{"compound": "Al10Ho3RbC10", "space_group": "#164", "method": "r2SCAN", "density [g/cm³]": 5.11, "energy above competing phases [meV/atom]": 46}
{"compound": "Li4TeCl2", "space_group": "#70", "system": "gap: HSE06", "method": "the Bethe-Salpeter equation (on r2SCAN's bands)", "binding energy of the lowest singlet exciton by the Bethe-Salpeter equation [eV]": 0.444, "height of the first bright exciton above the lowest singlet [meV]": 0.000, "total oscillator strength of the first bright exciton [per nm³]": 0.67, "best-polarised oscillator strength of the first bright exciton [per nm³]": 2.0}
{"compound": "KZrSe2", "space_group": "R-3m", "method": "r2SCAN", "energy of formation [eV/atom]": -1.57}
{"compound": "Ru4TiSc4Sr", "space_group": "#129", "method": "r2SCAN", "net moment [μB/atom]": 0.00}
{"compound": "NiAs-type TiSe", "method": "PBE", "energy of formation [eV/atom]": -1.09, "lab value": "TiSe (phase not stated): formation enthalpy -222 kJ/mol (298.15 K, provisional value, uncertainty 42 kJ/mol, phase homogeneity range uncertain, calorimetry)"}
{"compound": "NbAlSr2O6", "space_group": "#225", "method": "r2SCAN", "hole self-trapping energy [eV]": 0.22, "depth of the self-trapped hole's level [eV]": 1.07}
{"compound": "LaOs2B2", "space_group": "Fddd", "method": "PBEsol", "energy of formation [eV/atom]": -0.41}
{"compound": "Al3InAsSb3/AlGa3Sb4 heterostructure with a cation-first interface and +0% strain in AlGa3Sb4", "method": "HSE06 with PBE spin-orbit shift and PBE potential alignment", "remark": "positive if it keeps its carrier in the second material", "valence band offset [eV]": 0.293, "conduction band offset [eV]": -0.172}
{"compound": "CaSnB2O6", "space_group": "#148", "method": "r2SCAN", "density [g/cm³]": 4.17, "energy above competing phases [meV/atom]": -16, "cohesive energy [eV/atom]": 6.11, "lab value": "density 4.2 g/cm³ (nordenskiöldine, dolomite type, natural mineral)"}
{"compound": "double perovskite AlSr2SbO6", "method": "r2SCAN", "density [g/cm³]": 5.94, "energy above competing phases [meV/atom]": -26, "cohesive energy [eV/atom]": 5.44}
{"compound": "RaNiPdSi2", "space_group": "Pbcm", "method": "r2SCAN+rVV10", "density [g/cm³]": 6.84, "energy above competing phases [meV/atom]": 12, "cohesive energy [eV/atom]": 4.73, "states at Fermi level [per eV per atom]": 0.31}
{"compound": "Th2Sb2N(0001) slab", "space_group": "#164", "method": "r2SCAN", "work function [eV]": 5.17}
{"compound": "PbPt2La2", "space_group": "#127", "method": "r2SCAN", "energy of formation [eV/atom]": -1.15}
{"compound": "PtRbCsGe(10-10) slab", "space_group": "#156", "method": "r2SCAN+rVV10", "surface energy [J/m2]": 0.28}
{"compound": "AcLuSi", "space_group": "#139", "method": "r2SCAN+rVV10", "energy of formation [eV/atom]": -0.60}
{"compound": "ZrCuTlSe3", "space_group": "#63", "method": "HSE06", "theoretical band gap [eV]": 1.05}